A Ti interstitial in monoclinic HfO2 (overall spin moment 1 μB when the defect charge is +1, 0 μB when it is 0) was studied in HSE06 (remark: the spin is unsure; such values missed their lab check), where its ΔE_rel at q = +1, initial geometry q = 0 equals 0.84 eV, its Huang–Rhys factor in charge state +1, starting from the geometry of charge state 0 equals 26, its effective vibrational energy ħΩ of the charge +1 state along the +1/0 configuration coordinate equals 25 meV, its ΔE_rel at q = 0, initial geometry q = +1 equals 0.73 eV, its Huang–Rhys factor in charge state 0, starting from the geometry of charge state +1 equals 21 and its effective vibrational energy ħΩ of the charge 0 state along the +1/0 configuration coordinate equals 25 meV.

A missing C atom in 4H-SiC (space group P6_3mc) (at a cubic (k) C lattice site, total spin moment 1 μB in the -1 charge state and 0 μB in the -2 charge state) was studied in HSE06 (remark: one charge is never the lowest (negative U); this level is far from its measurements; such values missed their lab check), where its ΔE_rel at q = -1, initial geometry q = -2 equals 0.59 eV, its Huang–Rhys factor in charge state -1, starting from the geometry of charge state -2 equals 21, its effective vibrational energy ħΩ of the charge -1 state along the -1/-2 configuration coordinate equals 25 meV, its ΔE_rel at q = -2, initial geometry q = -1 equals 0.74 eV, its Huang–Rhys factor in charge state -2, starting from the geometry of charge state -1 equals 18 and its effective vibrational energy ħΩ of the charge -2 state along the -1/-2 configuration coordinate equals 37 meV.

P at the N position in beta-Si3N4 (3-fold Si-coordinated N site, mean distance 1.74 Å, total magnetic moment 1 μB for q = -1 and 0 μB for q = -2, metastable configuration for q = -2) was studied in HISS (remark: one charge is never the lowest (negative U); such values missed their lab check), where its ΔE_rel at q = -1, initial geometry q = -2 equals 2.01 eV, its Huang–Rhys factor in charge state -1, starting from the geometry of charge state -2 equals 37, its effective vibrational energy ħΩ of the charge -1 state along the -1/-2 configuration coordinate equals 51 meV, its ΔE_rel at q = -2, initial geometry q = -1 equals 1.51 eV, its Huang–Rhys factor in charge state -2, starting from the geometry of charge state -1 equals 26 and its effective vibrational energy ħΩ of the charge -2 state along the -1/-2 configuration coordinate equals 54 meV.

Within r²SCAN, Li at the Zn position in InGaZnO4 (space group P2/m) (ordered cation arrangement, net magnetization 1 μB (q = 0), 0 μB (q = -1)) (remark: depends on the cell's size; from an extrapolated curve; such values missed their lab check) is found to have a ΔE_rel at q = 0, initial geometry q = -1 of 0.29 eV and a Huang–Rhys factor in charge state 0, starting from the geometry of charge state -1 of 5.0.

A Co interstitial in alpha-Al2O3 (overall spin moment 2 μB when the defect charge is +1, 1 μB when it is 0) was studied in HISS (remark: one charge is never the lowest (negative U); a lower electronic state was found; such values missed their lab check), where its ΔE_rel at q = +1, initial geometry q = 0 equals 2.75 eV, its Huang–Rhys factor in charge state +1, starting from the geometry of charge state 0 equals 73, its effective vibrational energy ħΩ of the charge +1 state along the +1/0 configuration coordinate equals 34 meV, its ΔE_rel at q = 0, initial geometry q = +1 equals 1.99 eV, its Huang–Rhys factor in charge state 0, starting from the geometry of charge state +1 equals 58 and its effective vibrational energy ħΩ of the charge 0 state along the +1/0 configuration coordinate equals 30 meV.

Co at the Hf position in ordered Hf0.5Zr0.5O2 (space group Pc) (overall spin moment 3 μB when the defect charge is -2, 2 μB when it is -3) was studied in r²SCAN (remark: from an extrapolated curve; such values missed their lab check), where its ΔE_rel at q = -3, initial geometry q = -2 equals 0.89 eV and its Huang–Rhys factor in charge state -3, starting from the geometry of charge state -2 equals 40.

Within HISS, O at the P position in cubic InP (space group F-43m) (overall spin moment 0 μB when the defect charge is +1, 1 μB when it is 0) (remark: such values missed their lab check) is found to have a ΔE_rel at q = +1, initial geometry q = 0 of 0.13 eV, a Huang–Rhys factor in charge state +1, starting from the geometry of charge state 0 of 5.6, an effective vibrational energy ħΩ of the charge +1 state along the +1/0 configuration coordinate of 21 meV, a ΔE_rel at q = 0, initial geometry q = +1 of 0.13 eV, a Huang–Rhys factor in charge state 0, starting from the geometry of charge state +1 of 5.4 and an effective vibrational energy ħΩ of the charge 0 state along the +1/0 configuration coordinate of 22 meV.

Within r²SCAN, Au at the Ga position in zinc-blende GaP (space group F-43m) (overall spin moment 2 μB when the defect charge is 0, 1 μB when it is -1) (remark: the spin is unsure; such values missed their lab check) is found to have a ΔE_rel at q = 0, initial geometry q = -1 of 0.11 eV, a Huang–Rhys factor in charge state 0, starting from the geometry of charge state -1 of 7.2, an effective vibrational energy ħΩ of the charge 0 state along the 0/-1 configuration coordinate of 14 meV, a ΔE_rel at q = -1, initial geometry q = 0 of 0.12 eV, a Huang–Rhys factor in charge state -1, starting from the geometry of charge state 0 of 7.3 and an effective vibrational energy ħΩ of the charge -1 state along the 0/-1 configuration coordinate of 14 meV.

Within HSE06, Sb at the Ga position in wurtzite GaN (overall spin moment 0 μB when the defect charge is +2, 1 μB when it is +1) (remark: from an extrapolated curve; such values missed their lab check) is found to have a ΔE_rel at q = +1, initial geometry q = +2 of 0.57 eV and a Huang–Rhys factor in charge state +1, starting from the geometry of charge state +2 of 12.

Fe at the In position in bixbyite In2O3 (space group Ia-3) (In site with O coordination number 6 and average bond distance 2.19 Å, supercell moment 4 μB for charge +1, 5 μB for charge 0) was studied in HSE06 (remark: such values missed their lab check), where its ΔE_rel at q = +1, initial geometry q = 0 equals 0.79 eV, its Huang–Rhys factor in charge state +1, starting from the geometry of charge state 0 equals 19, its effective vibrational energy ħΩ of the charge +1 state along the +1/0 configuration coordinate equals 35 meV, its ΔE_rel at q = 0, initial geometry q = +1 equals 1.08 eV, its Huang–Rhys factor in charge state 0, starting from the geometry of charge state +1 equals 27 and its effective vibrational energy ħΩ of the charge 0 state along the +1/0 configuration coordinate equals 37 meV.

Within HISS, a missing O atom in wurtzite ZnO (space group P6_3mc) (overall spin moment 0 μB when the defect charge is +2, 1 μB when it is +1) (remark: one charge is never the lowest (negative U); from an extrapolated curve; such values missed their lab check) is found to have a ΔE_rel at q = +1, initial geometry q = +2 of 1.01 eV and a Huang–Rhys factor in charge state +1, starting from the geometry of charge state +2 of 51.

Mg on Si's site next to interstitial H in α-quartz SiO2 (space group P3221) (net spin 0 μB at charge +1 and 1 μB at charge 0, in a metastable form at charge +1) was studied in r²SCAN (remark: it has rearranged away from the named sites; such values missed their lab check), where its ΔE_rel at q = 0, initial geometry q = +1 equals 4.88 eV.

Gd at the Si position in ordered Ge0.25Si0.75 (space group P-4m2) (ordered alloy, Wyckoff position 2g with 2 Si and 2 Ge neighbors at an average distance of 2.38 Å) was studied in r2SCAN with HSE06 band edges (remark: unreliable, as a larger cell changes the relaxation energy greatly; this method missed its lab check on levels), where its Franck–Condon shift for hole capture at charge -1 equals 0.11 eV and its mean phonon energy Eph for capture of a hole by the -1 charge state equals 28 meV.

Si at the N position in wurtzite AlN (overall spin moment 1 μB when the defect charge is +4, 2 μB when it is +3) was studied in HSE06 (remark: it has rearranged away from the named sites; one charge is never the lowest (negative U); an unsure charge correction; such values missed their lab check), where its ΔE_rel at q = +4, initial geometry q = +3 equals 1.27 eV and its ΔE_rel at q = +3, initial geometry q = +4 equals 1.98 eV.

Within HSE06, a missing Si atom in sinoite (Si2N2O) (overall spin moment 1 μB when the defect charge is +1, 0 μB when it is 0) (remark: such values missed their lab check) is found to have a ΔE_rel at q = +1, initial geometry q = 0 of 0.97 eV, a Huang–Rhys factor in charge state +1, starting from the geometry of charge state 0 of 19, an effective vibrational energy ħΩ of the charge +1 state along the +1/0 configuration coordinate of 43 meV, a ΔE_rel at q = 0, initial geometry q = +1 of 1.19 eV, a Huang–Rhys factor in charge state 0, starting from the geometry of charge state +1 of 22 and an effective vibrational energy ħΩ of the charge 0 state along the +1/0 configuration coordinate of 46 meV.

Within r²SCAN, As on the Ga site in zinc-blende GaAs (overall spin moment 0 μB when the defect charge is +2, 1 μB when it is +1) (remark: such values missed their lab check) is found to have a ΔE_rel at q = +2, initial geometry q = +1 of 0.14 eV, a Huang–Rhys factor in charge state +2, starting from the geometry of charge state +1 of 7.0, an effective vibrational energy ħΩ of the charge +2 state along the +2/+1 configuration coordinate of 19 meV, a ΔE_rel at q = +1, initial geometry q = +2 of 0.15 eV, a Huang–Rhys factor in charge state +1, starting from the geometry of charge state +2 of 7.4 and an effective vibrational energy ħΩ of the charge +1 state along the +2/+1 configuration coordinate of 19 meV.

Within HISS, Cd at the Si position in zinc-blende Si0.5Ge0.5 (space group F-43m) (ordered compound, not a random alloy, M_tot(q = -1) = 1 μB, M_tot(q = -2) = 0 μB) (remark: such values missed their lab check) is found to have a ΔE_rel at q = -1, initial geometry q = -2 of 0.15 eV, a Huang–Rhys factor in charge state -1, starting from the geometry of charge state -2 of 8.0, an effective vibrational energy ħΩ of the charge -1 state along the -1/-2 configuration coordinate of 19 meV, a ΔE_rel at q = -2, initial geometry q = -1 of 0.18 eV, a Huang–Rhys factor in charge state -2, starting from the geometry of charge state -1 of 8.1 and an effective vibrational energy ħΩ of the charge -2 state along the -1/-2 configuration coordinate of 22 meV.

Ru at the Zr position in monoclinic ZrO2 (overall spin moment 0 μB when the defect charge is -2, 1 μB when it is -3) was studied in HISS (remark: a lower electronic state was found; one charge is never the lowest (negative U); from an extrapolated curve; such values missed their lab check), where its ΔE_rel at q = -3, initial geometry q = -2 equals 2.22 eV.

Within DD-r2SCAN, P on O's site in MgO (space group Fm-3m) (net spin 2 μB at charge +1 and 1 μB at charge 0) (remark: such values missed their lab check) is found to have a ΔE_rel at q = +1, initial geometry q = 0 of 1.11 eV, a Huang–Rhys factor in charge state +1, starting from the geometry of charge state 0 of 18, an effective vibrational energy ħΩ of the charge +1 state along the +1/0 configuration coordinate of 51 meV, a ΔE_rel at q = 0, initial geometry q = +1 of 1.16 eV, a Huang–Rhys factor in charge state 0, starting from the geometry of charge state +1 of 19 and an effective vibrational energy ħΩ of the charge 0 state along the +1/0 configuration coordinate of 52 meV.